Relaxed structures from a DFT study of an ordered monolayer of the alcohol C8H18O (R-OH → RO* + H*, R = octyl, H* on a surface anion) on bare MgO(100)

They can include metastable forms, forms that only their symmetry keeps from distorting, and reference structures, such as a clean host or a free molecule. Many lattices were held, and may come from another functional. Learned potentials proposed many of the starting structures, and made any amorphous part.

A slab (16 C, 36 H, 15 Mg and 17 O atoms), relaxed in rev-vdW-DF2 with the first 10 atoms held:
84
Lattice="-5.9328 2.9664 0 -2.9664 -5.9328 0 0 0 36" pbc="T T F"
O -4.468 -4.457 1
Mg -5.951 -2.973 1.04
Mg -2.985 -2.973 1.04
O -7.435 -1.491 1
O -4.468 -1.491 1
O -1.502 -1.491 1
Mg -5.951 -0.007 1.04
Mg -2.985 -0.007 1.04
Mg -0.018 -0.007 1.04
O -4.468 1.476 1
O -2.967 -5.928 3.15
Mg -4.474 -4.455 3.138
O -2.978 -2.99 3.143
Mg -7.416 -1.488 3.118
Mg -1.498 -1.503 3.14
O -2.983 -0.007 3.127
O -5.961 -2.963 3.167
Mg -4.492 -1.482 3.151
O -5.965 -0.009 3.164
Mg -4.463 1.48 3.155
Mg -3.051 -2.919 5.211
O -4.472 -1.477 5.23
O -1.526 -1.503 5.248
Mg -0.071 -0.06 5.226
Mg -2.984 -0.016 5.217
O -4.44 -4.495 5.252
O -4.449 1.5 5.268
Mg -5.889 -3.051 5.404
O -7.53 -1.52 5.408
Mg -5.855 0.071 5.413
H -7.257 -1.206 6.358
O -6.354 -0.406 7.362
O -5.78 -2.871 7.48
H -5.949 -1.877 7.699
H -2.06 -2.199 7.923
H -3.634 1.277 8.11
C -6.983 0.46 8.285
H -6.397 1.406 8.384
H -4.14 -4.708 8.546
C -6.08 -3.779 8.545
C -4.808 -4.206 9.274
H -6.789 -3.304 9.253
H -7.684 -1.136 9.53
H -4.278 -3.294 9.606
H -5.114 -0.993 9.649
C -7.125 -0.189 9.657
H -2.6 -0.114 10.147
H -1.82 -2.51 10.302
C -5.792 -0.468 10.35
H -0.119 -0.072 10.548
C -2.094 0.813 10.477
H -5.294 0.492 10.586
C -3.774 -5.469 11.232
H -2.798 1.313 11.173
H -6.452 -2.251 11.377
H -3.254 -4.532 11.509
H -3.947 -2.104 11.637
C -5.951 -1.296 11.625
H -1.52 -1.329 12.222
C -4.633 -1.587 12.338
H -6.637 -0.771 12.32
C -1.022 -0.378 12.491
H -4.134 -0.632 12.593
H -4.947 1.781 12.558
H -1.723 0.151 13.167
C -5.655 2.29 13.243
H -5.316 -3.378 13.341
H -8.134 -2.691 13.526
H -2.811 -3.281 13.554
C -4.795 -2.435 13.599
H -6.318 0.472 14.212
C -3.465 -2.759 14.279
H -5.457 -1.909 14.316
H -2.946 -1.816 14.527
C -5.845 1.43 14.494
H -3.808 0.647 14.58
H -0.624 -1.036 15.178
C -4.535 1.159 15.234
H -4.119 -4.564 15.32
C -3.615 -3.608 15.54
H -7.035 -3.833 15.573
H -2.635 -3.841 15.989
H -4.692 0.523 16.12
H -4.217 -3.085 16.301

A slab (16 C, 36 H, 15 Mg and 17 O atoms), relaxed in rev-vdW-DF2 with the first 10 atoms held:
84
Lattice="-8.8991 5.9328 0 -2.9664 -2.9664 0 0 0 36" pbc="T T F"
O -4.468 -1.491 1
O -1.502 -1.491 1
Mg -5.951 -0.007 1.04
Mg -2.985 -0.007 1.04
Mg -0.018 -0.007 1.04
O -7.435 1.476 1
O -4.468 1.476 1
Mg -8.917 2.96 1.04
Mg -5.951 2.96 1.04
O -7.435 4.442 1
Mg -1.513 -1.48 3.133
O -5.951 -0.006 3.136
Mg -4.469 1.478 3.15
O -8.926 2.965 3.147
Mg -7.424 4.429 3.136
O -8.91 5.917 3.146
Mg -4.475 -1.483 3.152
O -2.98 -0.012 3.153
Mg -7.426 1.471 3.153
O -5.955 2.967 3.153
O -4.465 -1.493 5.248
Mg -5.952 -0.005 5.233
Mg -0.037 0.012 5.204
Mg -8.898 2.933 5.209
O -7.43 1.483 5.254
O -4.469 1.48 5.285
O -10.366 4.407 5.327
O -7.47 4.469 5.333
Mg -3.034 0.038 5.353
Mg -5.908 2.927 5.359
H -1.878 -1.049 6.831
H -7.056 3.988 6.941
O -2.435 -0.429 7.424
O -6.336 3.505 7.463
H -3.333 -2.19 8.136
H -7.199 1.749 8.211
H -5.104 -0.571 8.301
C -3.043 -1.179 8.486
C -6.863 2.742 8.565
H -8.92 3.403 8.652
C -4.271 -0.462 9.021
H -4.044 0.617 9.097
H -2.302 -1.295 9.301
H -6.016 2.595 9.26
C -8.005 3.462 9.274
H -7.748 4.535 9.363
H -1.902 0.867 10.311
C -4.665 -1.014 10.392
H -3.794 2.519 10.395
H -8.458 1.801 10.602
C -8.285 2.893 10.668
H -10.396 3.344 10.796
C -5.865 -0.32 11.034
H -3.797 -0.92 11.075
H -5.677 0.77 11.078
H -7.377 3.019 11.292
H -9.345 4.66 11.332
C -9.472 3.559 11.366
C -6.153 -0.84 12.444
H -3.359 1.033 12.404
H -5.293 2.629 12.534
C -9.673 3.12 12.816
H -2.905 -2.449 12.897
H -9.768 2.017 12.859
H -5.248 -0.7 13.067
H -7.187 0.932 13.136
C -4.374 2.802 13.13
H -1.92 -1.068 13.39
H -8.768 3.37 13.405
C -10.898 3.762 13.47
H -4.727 1.213 14.551
C -4.6 2.312 14.561
H -6.734 2.755 14.678
C -11.093 3.374 14.936
H -1.38 0.753 15.011
H -8.195 5.24 15.015
H -6.656 -0.459 15.158
C -5.806 2.963 15.238
H -8.657 1.092 15.29
H -3.372 -0.818 15.525
H -10.195 3.665 15.513
C -3.435 -1.919 15.558
H -5.946 2.592 16.266
H -3.564 -2.215 16.61

A slab (16 C, 36 H, 15 Mg and 17 O atoms), relaxed in rev-vdW-DF2 with the first 10 atoms held:
84
Lattice="-5.9328 2.9664 0 -2.9664 -5.9328 0 0 0 36" pbc="T T F"
O -4.468 -4.457 1
Mg -5.951 -2.973 1.04
Mg -2.985 -2.973 1.04
O -7.435 -1.491 1
O -4.468 -1.491 1
O -1.502 -1.491 1
Mg -5.951 -0.007 1.04
Mg -2.985 -0.007 1.04
Mg -0.018 -0.007 1.04
O -4.468 1.476 1
Mg -4.477 -4.448 3.15
O -2.979 -2.982 3.146
Mg -7.425 -1.501 3.144
Mg -4.48 -1.499 3.148
Mg -1.504 -1.49 3.132
O -5.958 -0.01 3.144
O -2.988 -0.008 3.133
O -0.01 -0.003 3.144
Mg -4.452 1.49 3.149
O -5.955 -2.966 3.162
Mg -3.017 -2.953 5.23
Mg -5.93 0.009 5.215
Mg -2.981 -0.009 5.219
Mg -0.032 -0.022 5.229
O -4.449 -4.483 5.263
O -4.464 -1.471 5.274
O -1.508 -1.495 5.259
O -4.475 1.476 5.282
Mg -5.912 -3.006 5.448
O -7.449 -1.471 5.393
H -7.521 -1.253 6.989
O -5.728 -3.063 7.631
H -5.937 0.328 7.62
H -3.595 0.974 7.7
H -1.663 -1.992 7.773
H -6.274 -2.287 7.965
O -7.431 -1.097 8.007
C -6.895 0.225 8.184
H -4.097 -5.023 8.373
C -6.097 -4.232 8.394
C -4.911 -4.868 9.106
H -6.877 -3.946 9.126
H -2.272 0.061 9.441
H -4.712 -0.544 9.555
C -6.599 0.518 9.637
H -6.25 1.565 9.678
H -3.955 -3.125 9.974
H -1.606 -2.486 10.219
C -4.377 -4.089 10.313
C -5.542 -0.383 10.272
H -8.401 -2.127 10.417
H -5.963 -1.384 10.476
H -5.221 -3.843 10.99
C -3.322 -4.883 11.091
H -4.554 1.219 11.328
H -0.783 0.067 11.367
H -3.117 -0.844 11.559
C -4.992 0.228 11.56
H -2.355 -3.229 12.116
C -3.946 -0.629 12.263
H -5.831 0.43 12.255
C -2.808 -4.206 12.364
H -6.878 -2.34 12.453
H -4.385 -1.611 12.521
H -3.665 -3.98 13.03
C -7.723 -2.093 13.127
H -2.953 1.014 13.258
H -8.185 -3.062 13.397
H -1.5 -1.028 13.498
C -3.38 0.028 13.522
H -6.691 -0.472 14.123
C -2.316 -0.82 14.216
H -4.206 0.236 14.232
C -7.175 -1.428 14.392
H -5.322 -2.578 14.51
H -2.75 -1.803 14.475
H -2.083 -4.131 15.06
C -6.182 -2.311 15.148
H -4.265 -5.117 15.241
H -6.655 -3.253 15.472
C -1.741 -0.167 15.471
H -0.955 -0.79 15.929
H -5.788 -1.805 16.044
H -2.526 -0.006 16.229

A slab (8 C, 18 H, 9 Mg and 10 O atoms), relaxed in rev-vdW-DF2 with the first 6 atoms held:
45
Lattice="-5.9328 2.9664 0 -2.9664 -2.9664 0 0 0 36" pbc="T T F"
O -4.468 -1.491 1
O -1.502 -1.491 1
Mg -5.951 -0.007 1.04
Mg -2.985 -0.007 1.04
Mg -0.018 -0.007 1.04
O -4.468 1.476 1
Mg -4.474 -1.482 3.142
O -2.976 -0.014 3.141
O -0.02 -0.002 3.144
Mg -7.424 1.471 3.137
O -5.953 -0.003 3.152
Mg -4.464 1.477 3.153
Mg -2.997 0.009 5.233
Mg -0.012 -0.003 5.212
O -4.469 1.483 5.246
O -4.45 -1.504 5.283
O -1.525 -1.458 5.34
Mg -5.91 -0.041 5.348
H -6.986 1.062 6.927
O -6.415 0.401 7.441
H -3.647 0.6 7.914
H -5.48 2.098 8.257
C -5.672 1.034 8.498
H -4.523 -0.773 8.638
C -4.35 0.316 8.72
H -6.279 0.995 9.423
H -1.676 0.197 9.635
C -3.749 0.649 10.085
H -3.582 1.741 10.163
H -2.601 -1.175 10.256
C -2.442 -0.086 10.382
H -4.486 0.399 10.873
H -5.76 2.718 11.429
C -1.918 0.192 11.792
H -4.727 -1.685 11.916
H -6.704 1.333 11.987
C -0.625 -0.545 12.137
H -2.7 -0.084 12.527
H -6.94 -0.742 13.218
C -6.081 2.672 13.568
H -2.971 -2.173 13.716
H -4.918 0.841 13.812
C -4.786 1.933 13.904
H -0.944 -0.596 14.274
H -4.449 2.143 14.932

A slab (8 C, 18 H, 9 Mg and 10 O atoms), relaxed in rev-vdW-DF2 with the first 6 atoms held:
45
Lattice="-5.9328 2.9664 0 -2.9664 -2.9664 0 0 0 36" pbc="T T F"
O -4.468 -1.491 1
O -1.502 -1.491 1
Mg -5.951 -0.007 1.04
Mg -2.985 -0.007 1.04
Mg -0.018 -0.007 1.04
O -4.468 1.476 1
Mg -4.473 -1.481 3.141
O -2.976 -0.013 3.139
O -0.018 -0.002 3.144
Mg -7.423 1.472 3.139
O -5.957 -0.004 3.151
Mg -4.467 1.475 3.152
Mg -2.994 0.009 5.225
Mg -0.008 0 5.215
O -4.451 -1.5 5.278
O -1.518 -1.456 5.345
Mg -5.927 -0.042 5.342
O -4.474 1.474 5.25
H -6.879 1.107 7.064
O -6.406 0.316 7.457
H -3.903 -0.741 7.945
H -4.852 1.489 8.249
C -5.481 0.622 8.522
H -5.312 -1.503 8.673
C -4.642 -0.626 8.761
H -6.052 0.873 9.437
H -2.359 -2.024 9.583
C -3.953 -0.656 10.123
H -3.285 0.218 10.241
H -0.858 0.156 10.171
C -3.158 -1.943 10.346
H -4.715 -0.559 10.92
H -6.903 -0.471 11.286
C -2.561 -2.041 11.749
H -5.437 1.73 11.812
H -1.887 -1.181 11.926
C -7.737 -0.375 12.01
H -3.372 -1.942 12.497
H -2.616 1.09 12.982
C -7.19 -0.474 13.434
H -4.105 0.316 13.558
H -6.536 0.395 13.632
C -3.455 1.196 13.689
H -8.029 -0.389 14.15
H -3.041 1.159 14.709

A slab (8 C, 18 H, 9 Mg and 10 O atoms), relaxed in rev-vdW-DF2 with the first 6 atoms held:
45
Lattice="-5.9328 2.9664 0 -2.9664 -2.9664 0 0 0 36" pbc="T T F"
O -4.468 -1.491 1
O -1.502 -1.491 1
Mg -5.951 -0.007 1.04
Mg -2.985 -0.007 1.04
Mg -0.018 -0.007 1.04
O -4.468 1.476 1
Mg -4.473 -1.483 3.142
O -2.986 -0.003 3.137
Mg -7.424 1.469 3.144
Mg -4.464 1.476 3.149
O -5.942 2.953 3.138
O -5.951 -0.007 3.163
O -4.452 -1.5 5.248
Mg -2.964 -0.022 5.225
Mg -0.031 0.011 5.216
O -1.503 -1.483 5.274
Mg -5.926 0.008 5.348
O -4.477 1.466 5.339
H -4.033 1.864 6.961
O -6.288 -0.567 7.446
H -1.981 -1.401 8.162
H -8.813 0.051 8.388
C -6.682 -0.12 8.74
C -7.987 0.665 8.799
H -5.852 0.506 9.114
H -6.753 -0.992 9.423
H -3.645 -0.227 9.898
H -4.504 -1.765 10.036
C -2.36 -1.93 10.251
C -3.669 -1.178 10.463
H -1.525 -1.327 10.658
H -8.314 0.11 10.86
H -5.232 0.814 11.716
H -6.083 -0.733 11.799
C -3.931 -0.902 11.945
C -5.237 -0.167 12.233
H -3.085 -0.322 12.364
H -3.933 -1.865 12.493
H -6.808 1.778 13.542
H -7.659 0.221 13.593
C -5.489 0.049 13.725
C -6.802 0.777 14.007
H -5.489 -0.933 14.235
H -4.645 0.616 14.16
H -6.975 0.908 15.086

A slab (16 C, 36 H, 21 Mg and 23 O atoms), relaxed in rev-vdW-DF2 with the first 14 atoms held:
96
Lattice="-8.8991 2.9664 0 -2.9664 -5.9328 0 0 0 36" pbc="T T F"
O -4.468 -4.457 1
Mg -8.917 -2.973 1.04
Mg -5.951 -2.973 1.04
Mg -2.985 -2.973 1.04
O -10.401 -1.491 1
O -7.435 -1.491 1
O -4.468 -1.491 1
O -1.502 -1.491 1
Mg -8.917 -0.007 1.04
Mg -5.951 -0.007 1.04
Mg -2.985 -0.007 1.04
Mg -0.018 -0.007 1.04
O -7.435 1.476 1
O -4.468 1.476 1
Mg -4.471 -4.451 3.139
O -2.981 -2.97 3.129
Mg -10.393 -1.502 3.148
Mg -7.437 -1.511 3.121
Mg -1.509 -1.482 3.123
O -8.907 -0.017 3.15
O -2.988 -0.004 3.133
O -0.016 -0.016 3.13
Mg -7.426 1.48 3.146
Mg -7.428 -4.435 3.165
O -8.911 -2.967 3.171
O -5.955 -2.958 3.172
Mg -4.474 -1.494 3.152
O -5.968 -0.02 3.159
O -4.427 -4.481 5.249
Mg -2.98 -2.973 5.217
Mg -5.884 0.035 5.234
Mg -2.976 -0.005 5.241
Mg -0.025 0.004 5.227
Mg -8.978 0.053 5.22
O -4.463 1.477 5.249
O -10.401 -1.474 5.252
O -4.451 -1.485 5.283
O -1.516 -1.477 5.27
O -7.471 1.451 5.282
Mg -9.012 -3.055 5.431
Mg -5.866 -3.049 5.409
O -7.382 -1.401 5.389
H -7.7 -1.652 6.341
O -8.496 -2.529 7.359
O -6.044 -3.205 7.502
H -9.749 0.097 7.551
H -7.04 -2.984 7.682
H -5.293 -0.622 7.895
H -4.138 -2.822 8.141
H -10.377 -2.144 8.161
H -8.089 -0.116 8.161
C -9.307 -1.896 8.331
C -9.148 -0.367 8.361
C -5.173 -2.682 8.509
C -5.436 -1.215 8.819
H -6.495 -1.104 9.115
H -0.874 -0.628 9.094
H -9.054 -2.291 9.338
H -5.274 -3.286 9.433
H -4.771 1.428 9.37
H -8.126 1.872 9.542
H -3.487 -0.7 9.63
C -9.552 0.259 9.697
C -9.189 1.739 9.822
H -1.737 -2.847 9.872
C -4.553 -0.647 9.93
C -4.918 0.799 10.269
H -9.043 -0.297 10.509
H -6.002 0.852 10.5
H -3.545 -4.513 10.738
H -4.653 -1.276 10.837
H -7.315 -2.485 10.864
H -6.013 -4.612 11.225
H -10.836 -2.14 11.167
C -0.509 -0.69 11.237
C -3.007 -5.184 11.439
C -4.13 1.377 11.445
H -1.58 -0.772 11.505
C -7.475 -3.109 11.765
H -8.561 -3.054 11.98
H -8.868 1.624 11.951
H -6.896 -0.42 12.311
H -4.291 0.747 12.342
H -3.206 -2.555 12.399
H -5.614 -2.57 12.72
C -3.202 -4.686 12.872
H -1.621 -3.183 12.885
C -6.696 -2.503 12.932
H -4.273 -4.754 13.137
C -2.702 -3.258 13.084
C -7.075 -1.046 13.202
H -8.144 -0.956 13.459
H -11.574 -2.404 13.564
H -6.867 -3.109 13.841
H -6.493 -0.619 14.033
H -2.881 -2.909 14.113

A slab (16 C, 36 H, 21 Mg and 23 O atoms), relaxed in rev-vdW-DF2 with the first 14 atoms held:
96
Lattice="-8.8991 2.9664 0 -2.9664 -5.9328 0 0 0 36" pbc="T T F"
O -4.468 -4.457 1
Mg -8.917 -2.973 1.04
Mg -5.951 -2.973 1.04
Mg -2.985 -2.973 1.04
O -10.401 -1.491 1
O -7.435 -1.491 1
O -4.468 -1.491 1
O -1.502 -1.491 1
Mg -8.917 -0.007 1.04
Mg -5.951 -0.007 1.04
Mg -2.985 -0.007 1.04
Mg -0.018 -0.007 1.04
O -7.435 1.476 1
O -4.468 1.476 1
Mg -4.471 -4.451 3.138
O -2.981 -2.97 3.128
Mg -10.394 -1.502 3.148
Mg -7.436 -1.511 3.121
Mg -1.509 -1.482 3.123
O -2.987 -0.003 3.133
O -0.015 -0.017 3.13
Mg -7.427 1.478 3.146
Mg -7.427 -4.434 3.167
O -8.911 -2.967 3.173
O -5.955 -2.957 3.171
Mg -4.474 -1.493 3.152
O -8.906 -0.018 3.15
O -5.968 -0.019 3.161
O -4.425 -4.481 5.244
Mg -2.981 -2.972 5.215
Mg -5.88 0.037 5.24
Mg -2.974 -0.004 5.239
Mg -0.027 0.004 5.226
Mg -8.984 0.053 5.222
O -10.402 -1.474 5.25
O -4.449 -1.484 5.28
O -1.516 -1.477 5.269
O -7.473 1.448 5.286
O -4.459 1.48 5.251
Mg -9.019 -3.055 5.429
Mg -5.856 -3.047 5.412
O -7.383 -1.399 5.393
H -7.688 -1.653 6.341
O -8.493 -2.572 7.351
O -6.048 -3.191 7.501
H -7.072 -3.029 7.615
H -10.229 -0.253 7.735
H -8.472 -0.02 7.911
H -4.942 -0.577 7.964
H -4.25 -2.866 8.433
C -9.363 -0.487 8.383
C -9.15 -2.007 8.464
C -5.317 -2.622 8.592
H -10.137 -2.497 8.624
H -6.578 -0.878 8.59
C -5.51 -1.112 8.749
H -8.994 2.134 9.165
H -1.841 -1.083 9.306
H -8.558 -2.212 9.379
H -5.625 -3.128 9.529
H -4.66 1.454 9.684
C -0.871 -1.327 9.783
C -9.545 0.128 9.77
H -6.367 1.138 10.004
C -5.108 -0.615 10.138
H -4.046 -0.856 10.338
H -10.386 -0.372 10.289
C -5.342 0.882 10.342
H -8.644 -0.102 10.373
H -3.334 -4.654 10.654
H -5.055 -4.967 10.908
H -5.693 -1.175 10.894
C -0.824 -0.765 11.204
C -4.047 -5.196 11.306
H -7.638 -2.538 11.434
H -9.37 -2.843 11.603
H -8.731 1.973 11.643
H -1.56 -1.301 11.835
C -5.172 1.321 11.798
C -8.38 -3.118 12.018
H -3.484 -2.599 12.235
H -4.157 1.054 12.153
H -5.874 0.743 12.431
H -5.207 -2.919 12.523
C -3.929 -4.674 12.739
C -4.188 -3.173 12.859
H -2.92 -4.911 13.126
H -7.79 -0.597 13.1
H -9.536 -0.882 13.259
H -4.639 -5.227 13.383
C -8.316 -2.68 13.481
C -8.549 -1.178 13.652
H -7.334 -2.957 13.905
H -4.08 -2.822 13.898
H -9.07 -3.244 14.062
H -8.501 -0.873 14.708

A slab (16 C, 36 H, 21 Mg and 23 O atoms), relaxed in rev-vdW-DF2 with the first 14 atoms held:
96
Lattice="-8.8991 2.9664 0 -2.9664 -5.9328 0 0 0 36" pbc="T T F"
O -4.468 -4.457 1
Mg -8.917 -2.973 1.04
Mg -5.951 -2.973 1.04
Mg -2.985 -2.973 1.04
O -10.401 -1.491 1
O -7.435 -1.491 1
O -4.468 -1.491 1
O -1.502 -1.491 1
Mg -8.917 -0.007 1.04
Mg -5.951 -0.007 1.04
Mg -2.985 -0.007 1.04
Mg -0.018 -0.007 1.04
O -7.435 1.476 1
O -4.468 1.476 1
Mg -4.475 -4.458 3.147
O -8.918 -2.977 3.131
O -2.997 -2.963 3.148
Mg -10.392 -1.499 3.123
Mg -4.465 -1.47 3.114
Mg -1.506 -1.48 3.148
O -8.921 -0.01 3.13
O -0.021 0.001 3.133
Mg -7.43 1.468 3.143
O -5.93 -2.959 3.163
Mg -7.427 -1.486 3.154
O -5.944 -0.024 3.173
O -2.992 -0.014 3.174
Mg -4.476 1.456 3.167
Mg -8.923 -2.972 5.235
Mg -2.916 -3.034 5.215
O -1.501 -1.511 5.249
Mg -8.922 -0.011 5.227
Mg -0.014 -0.02 5.227
O -4.478 1.481 5.242
O -4.428 -4.428 5.285
Mg -6.021 -3.011 5.251
O -10.388 -1.505 5.274
O -7.453 -1.496 5.271
O -7.473 1.499 5.26
O -4.506 -1.581 5.419
Mg -6.038 0.06 5.426
Mg -2.894 0.079 5.413
H -4.188 -1.355 6.364
O -3.338 -0.369 7.351
O -5.81 0.036 7.497
H -4.788 -0.015 7.673
H -10.135 -3.521 7.817
H -1.378 -0.306 8.04
C -2.38 -0.7 8.333
H -2.26 -1.804 8.426
H -7.579 0.067 8.534
C -6.562 0.498 8.616
H -8.601 -3.484 8.723
C -6.655 2.02 8.717
H -6.38 -4.174 8.848
H -11.154 -1.579 9.331
H -6.114 0.092 9.543
H -4.773 -4.11 9.585
C -5.792 -4.527 9.717
C -2.759 -0.121 9.693
H -3.748 -0.535 9.977
H -8.403 1.953 9.99
C -7.404 2.436 9.982
H -9.562 -1.49 10.103
H -7.115 -2.119 10.202
C -10.549 -1.99 10.164
H -2.043 -0.477 10.457
H -5.515 -2.026 10.946
H -6.869 2.036 10.864
C -6.409 -3.994 11.01
H -3.149 -2.712 10.954
H -7.418 -4.435 11.134
C -6.521 -2.473 11.067
C -11.207 -1.659 11.506
H -7.971 -0.15 11.521
H -3.285 -5.144 11.568
H -1.541 -2.609 11.679
C -2.514 -3.134 11.755
H -5.819 -4.353 11.876
H -6.356 0.044 12.21
H -10.588 -2.084 12.321
C -7.151 -1.959 12.362
C -7.337 -0.442 12.378
H -8.135 -2.448 12.509
H -3.987 -0.879 12.622
C -3.145 -2.833 13.117
H -4.122 -3.347 13.183
H -6.526 -2.265 13.223
H -2.365 -0.807 13.345
C -3.331 -1.339 13.38
H -8.102 1.177 13.634
C -7.952 0.086 13.673
H -2.516 -3.274 13.912
H -8.933 -0.38 13.864
H -3.78 -1.154 14.369
H -7.305 -0.135 14.538
